Simulation summary

vdW-DF-cx run on sodium lithium calcium phosphide (Na2Li2CaP2) [R-3m, no. 166] finished: reciprocal of the direction-averaged inverse hole effective mass = 0.406 mₑ
r²SCAN+D3(BJ)-ATM run on rubidium silver hydride (Rb4AgH5) [R-3m, no. 166] finished: reciprocal of the direction-averaged inverse hole effective mass = 1.186 mₑ
LDA run on sodium oxide (NaO) [Immm, no. 71] finished: reciprocal of the direction-averaged inverse hole effective mass = 2.583 mₑ
r²SCAN run on HgCd2S2Se [Imm2, no. 44] finished: reciprocal of the direction-averaged inverse hole effective mass = 0.215 mₑ, shear modulus (VRH average) = 15.42 GPa, modulus of elasticity (Hill average) = 42.45 GPa, isotropic Poisson ratio (VRH) = 0.376, longitudinal acoustic velocity (polycrystalline average) = 3.635 km s⁻¹